Formula  Space group  System  Theory  Remark  Result
m-zirconia  -  scandium substituting for zirconium (ScZr), spin state with total moment 1 μB for defect charge 0 and 0 μB for defect charge -1  HISS  the same atoms are lower as another defect; from an extrapolated curve; such values missed their lab check  relaxation energy in charge state 0, from the equilibrium geometry of charge state -1 1.40 eV; HR factor, q = 0, starting at the q = -1 geometry 33
α-quartz SiO2  P3221  S on O's site next to interstitial Li, net spin 0 μB at charge +1 and 1 μB at charge 0  DD-r2SCAN  one charge is never the lowest (negative U); the pair isn't bound at some charges; from an extrapolated curve; such values missed their lab check  relaxation energy in charge state 0, from the equilibrium geometry of charge state +1 3.72 eV
gallium arsenide (GaAs)  -  ruthenium substituting for gallium (RuGa)  HSE06  unreliable, as a larger cell changes the relaxation energy greatly  lattice relaxation energy for electron capture by the +1 charge state 0.20 eV